{"formula": "HfTa₂TiO₈", "sg": "Cmm2, #35", "xc": "PBE", "density of states N(E) averaged over approximately EF ± 0.4 eV [states/eV per atom]": 0.423, "spin polarization around the Fermi energy [%]": 53.64, "maximum local spin moment [Bohr magnetons]": 0.749}